Simulation summary

With PET-OMat-S (machine-learned potential), we obtain for Hf4MnRu in No. 59 an incompressibility of 139 GPa.
With r2SCAN+D4, we obtain for C2P4O4Se3 in No. 15 (remark: without LO-TO splitting) a highest phonon wavenumber at q = 0 (without LO–TO splitting) of 1483 cm⁻¹.
With HSE, we obtain for ordered Au2SiTe0.5Se2.5 in No. 8 (on the lattice of Ag4Si2TeSe5) a computed band gap of 0.2 eV.
Calculations on Co6Sn5Al in No. 65 (spins ferromagnetic) with r²SCAN yield a magnetic moment per atom of 0.4 μ_B/atom.
With SevenNet-0 (machine-learned potential), we obtain for Cu2HgSnSe2S2 in No. 42 (+1.6% biaxial strain in the (001) plane) a cell volume per atom of 24 A^3/atom.
Calculations on CdCr2VO6 in No. 146 (+3% uniaxial strain along [11-20], other dimensions held) with r²SCAN yield a magnetic moment per atom of 0.7 μ_B/atom.
With WC, we obtain for Ga2AlAs2Sb in No. 156 a cell volume per atom of 25 A^3/atom.
With r²SCAN, we obtain for SrMnCl4 in No. 10 (on the lattice of CaMnCl4) a magnetic moment per atom of 0.8 μ_B/atom.
With GW (G0W0@PBE), we obtain for C40 CrSi2 in No. 180 a computed min. direct gap of 0.700 eV. Experimentally, it has a smallest direct gap of 0.67 eV (optical absorption).
With GGA-PBEsol, we obtain for PdNi2CuIn2 in No. 65 a cell volume per atom of 17 A^3/atom.
With MACE-MPA-0 (machine-learned potential), we obtain for Hf4N3 in R-3m (-3% biaxial strain in the (0001) plane) a cell volume per atom of 13 A^3/atom.
Calculations on alpha-CF4 in C2/c (at 8 GPa) with rVV10 (remark: doubtful: two programs disagree under rVV10) yield a computed min. direct gap of 9.766 eV.